Computed values

V_S–H complex near the a-Al₂O₃/1L-MoS₂ interface, 1.5 Å from interface 1, on the MoS₂ monolayer side by HSE06+D3(BJ) (remark: one site in one model; not checked against measurements) → binding energy (positive if bound) relative to interstitial H 1.0 Å into the amorphous Al2O3 (Fermi level at mid-gap of monolayer MoS2) -0.69 eV, binding energy (positive if bound) relative to interstitial H 1.0 Å into the amorphous Al2O3 (Fermi level at the CBM of monolayer MoS2) 0.33 eV